Computed values

Task: estimate the rVV10 result for C3Te8 (space group P-1, #2) (under 1 GPa pressure) (remark: doubtful: the gap is so narrow that the bands may be crossed or inverted).
Answer: calculated smallest direct gap 0.292 eV

Task: estimate the PBEsol result for Ag2Co4TaTi (space group P-4m2, #115).
Answer: energy of formation 0.04 eV per atom

Task: estimate the G0W0+BSE result for GaSe (gallium monoselenide) (space group Pnnm, #58).
Answer: median energy of the optical transitions 3.987 eV

Q: What does M08-SO give for CH4N2Se (space group P4/nmm, #129) (under 1 GPa pressure)?
A: The calculated smallest direct gap is 6.943 eV.

Task: estimate the r²SCAN+D3(BJ) result for Bi2TeSeS (space group C2/m) (remark: doubtful: it includes the strain energy of another functional's geometry).
Answer: energy of formation -0.41 eV per atom

Q: What does HSE06 give for Al3Co2Mn (space group P4/mmm, #123) (remark: doubtful)?
A: The volume is 13.1 Å³ per atom.

Q: What does PBEsol give for Mo2Ga3Si (space group Fdd2)?
A: The density of states within about 0.4 eV of the Fermi level is 0.394 states/eV per atom.

Q: What does rev-vdW-DF2 give for AsGa3N5Sb3 (space group P3m1, #156) (under 3 GPa pressure)?
A: The density of states within about 0.4 eV of the Fermi level is 0.265 states/eV per atom.